DFT results

- orthorhombic YSc₂GaN₄ (Pmmm): DFT-PBEsol polycrystalline transverse sound velocity 4.610 km/s, Debye characteristic temperature from elastic data 673.5 K
- monoclinic Nb₃Cr (C2/m): DFT-PBEsol polycrystalline transverse sound velocity 1.938 km/s, Debye characteristic temperature from elastic data 260.2 K
- tetragonal LaCr₂SiGeC (P4mm): DFT-PBEsol polycrystalline transverse sound velocity 4.180 km/s, Debye characteristic temperature from elastic data 563.8 K
- Mn2Fe4SiGe (P4/mmm): DFT-r2SCAN (remark: doubtful: it relaxed to a cell whose proportions differ from the given one's by over 8%) polycrystalline transverse sound velocity 2.982 km/s, Debye characteristic temperature from elastic data 437.7 K
- tetragonal InAl₄N₄As (I4̄): DFT-r2SCAN polycrystalline transverse sound velocity 4.398 km/s, Debye characteristic temperature from elastic data 615.6 K
- tetragonal Ni₉GaGe₂ (I4/mmm), I4/mmm order with 67% unlike pairs: SevenNet-l3i5 (machine-learned potential) polycrystalline transverse sound velocity 2.768 km/s, Debye characteristic temperature from elastic data 411.3 K
- triclinic ordered Sr₂AsCl₀.₅Br₀.₅ (P1̄): PET-MAD-S 1.6+D3(BJ) (machine-learned potential) polycrystalline transverse sound velocity 2.417 km/s, Debye characteristic temperature from elastic data 253.7 K
- triclinic MgGa₂S₂Se₂ (P1): DFT-PBEsol polycrystalline transverse sound velocity 2.267 km/s, Debye characteristic temperature from elastic data 262.8 K
- orthorhombic ordered Rb₂Zr₀.₅Ti₀.₅Bi₂ (I222): DFT-r2SCAN polycrystalline transverse sound velocity 1.086 km/s, Debye characteristic temperature from elastic data 102.4 K
- tetragonal TaCr₄Al₃ (P4/mmm): DFT-PBEsol polycrystalline transverse sound velocity 3.697 km/s, Debye characteristic temperature from elastic data 507.9 K
- orthorhombic WTiPt₂ (Cmmm): DFT-PBEsol polycrystalline transverse sound velocity 2.883 km/s, Debye characteristic temperature from elastic data 388.3 K
- rhombohedral ZnGd₃O (R3̄m): DFT-r2SCAN polycrystalline transverse sound velocity 2.355 km/s, Debye characteristic temperature from elastic data 279.2 K
- orthorhombic CaLaGaGe (Amm2): DFT-HSE06 polycrystalline transverse sound velocity 2.736 km/s, Debye characteristic temperature from elastic data 301.8 K
- monoclinic MgHg₂S₃ (Cc): DFT-PBEsol polycrystalline transverse sound velocity 1.664 km/s, Debye characteristic temperature from elastic data 192.5 K
- tetragonal Ni₉AlSn₂ (I4/mmm), I4/mmm order with 67% unlike pairs: PET-OMat-S (machine-learned potential) polycrystalline transverse sound velocity 2.958 km/s, Debye characteristic temperature from elastic data 425.3 K
- monoclinic SrCaTeO₅ (Cm): DFT-r2SCAN polycrystalline transverse sound velocity 2.180 km/s, Debye characteristic temperature from elastic data 292.6 K
- orthorhombic ordered In₀.₈Al₀.₂P₀.₂As₀.₈ (Imm2): DFT-r2SCAN polycrystalline transverse sound velocity 2.539 km/s, Debye characteristic temperature from elastic data 281.9 K
- MgAgInSe2S (P1), P1 order with 56% unlike pairs: MACE-MPA-0 (machine-learned potential) polycrystalline transverse sound velocity 1.730 km/s, Debye characteristic temperature from elastic data 193.0 K
- monoclinic ordered Cd₀.₂₅Zn₀.₅Hg₀.₂₅Se₀.₇₅Te₀.₂₅ (Cc): Stillinger-Weber (force field) polycrystalline transverse sound velocity 2.060 km/s, Debye characteristic temperature from elastic data 229.5 K
- orthorhombic TiRhPtCu (Pmmm): DFT-PBEsol polycrystalline transverse sound velocity 2.935 km/s, Debye characteristic temperature from elastic data 409.1 K
- tetragonal HgFeRh₄Al₂ (P4/mmm): DFT-HSE06 polycrystalline transverse sound velocity 2.910 km/s, Debye characteristic temperature from elastic data 400.3 K
- monoclinic ordered Cs₁.₅K₀.₅AgAs (Pm), on the lattice of Cs3KAg2P2: DFT-HSE06 polycrystalline transverse sound velocity 1.298 km/s, Debye characteristic temperature from elastic data 133.6 K
- tetragonal FeV₂InN (P4/mmm), on the lattice of FeCo2InN: DFT-r2SCAN polycrystalline transverse sound velocity 3.688 km/s, Debye characteristic temperature from elastic data 546.2 K
- tetragonal Ta₂MnPt₉ (P4/mmm), on the lattice of Zr2MnPt9: DFT-r2SCAN polycrystalline transverse sound velocity 2.340 km/s, Debye characteristic temperature from elastic data 309.7 K
- RbNa2Bi (Pmmn): DFT-r2SCAN polycrystalline transverse sound velocity 1.381 km/s, Debye characteristic temperature from elastic data 135.2 K
- orthorhombic NbPt₂ (Immm): DFT-r2SCAN polycrystalline transverse sound velocity 2.601 km/s, Debye characteristic temperature from elastic data 345.0 K
- tetragonal Ni₅Mn₂Sb (I4/mmm): DFT-r2SCAN polycrystalline transverse sound velocity 3.045 km/s, Debye characteristic temperature from elastic data 439.1 K
- monoclinic LiGe₂P₃ (Cc): PET-OMat-S (machine-learned potential) polycrystalline transverse sound velocity 3.044 km/s, Debye characteristic temperature from elastic data 366.3 K
- LaFe4Al8 (I4/mmm), at 5 GPa: DFT-PBEsol polycrystalline transverse sound velocity 4.303 km/s, Debye characteristic temperature from elastic data 586.3 K
- tetragonal TbPdAl₅ (P4/mmm): DFT-r2SCAN polycrystalline transverse sound velocity 3.651 km/s, Debye characteristic temperature from elastic data 457.4 K
- hexagonal CaYSe₂ (P6₃/mmc): DFT-r2SCAN polycrystalline transverse sound velocity 2.816 km/s, Debye characteristic temperature from elastic data 318.2 K
- tetragonal TiAg₂Al (P4/mmm): DFT-HSE06 polycrystalline transverse sound velocity 2.425 km/s, Debye characteristic temperature from elastic data 315.7 K